At the TM level, TaNiSi (space group F-43m) shows a formation energy of -0.35 eV/atom.
According to r²SCAN, ordered Zn2Sn0.5Ge0.5O4 (space group C2/m) has a formation energy of -1.64 eV/atom.
At the PET-OMAD-S (machine-learned potential) level, Al2BiSbTe4 (space group P2/m) shows a formation energy of -0.13 eV/atom.
According to DFT-LDA, BaZrF6 (space group Cmme) (remark: doubtful: it includes the strain energy of another functional's geometry) has a formation energy of -4.13 eV/atom.
According to GGA-PBEsol, MgZn3O4 (space group P-4m2) has a formation energy of -1.76 eV/atom.
At the GGA-PBEsol level, Ge4S2SeTe (space group Cm) shows a formation energy of -0.21 eV/atom.
At the DFT-LDA level, HfTaNbC2 (space group Imm2) (remark: doubtful: it includes the strain energy of another functional's geometry) shows a formation energy of -0.74 eV/atom.
At the r²SCAN level, K2MgPbTe4 (space group I-42m) shows a formation energy of -0.85 eV/atom.
At the r2SCAN+rVV10 level, SnZrSiGeO7 (space group P1) (remark: doubtful: it includes the strain energy of another functional's geometry) shows a formation energy of -2.60 eV/atom.
At the r2SCAN+SOC level, BaPdZn3 (space group I4mm) shows a formation energy of -0.36 eV/atom.
According to r2SCAN-L, ordered Pb2MgS1.5Se1.5 (space group C2/m) (remark: doubtful: it includes the strain energy of another functional's geometry) has a formation energy of -0.90 eV/atom.
At the r2SCAN+rVV10 level, TaSn2S2Se4 (space group P3m1) shows a formation energy of -0.63 eV/atom.
According to PET-OMat-S (machine-learned potential), NbGa (space group Cmcm) has a formation energy of -0.32 eV/atom.
At the HSE level, SrAgP (space group P-6m2) (remark: doubtful: it includes the strain energy of another functional's geometry) shows a formation energy of -0.78 eV/atom.
At the AM05 level, A15 V3Ga shows a formation energy of -0.22 eV/atom.
According to GGA-PBEsol, SrPdCuZn (space group R3m) has a formation energy of -0.36 eV/atom.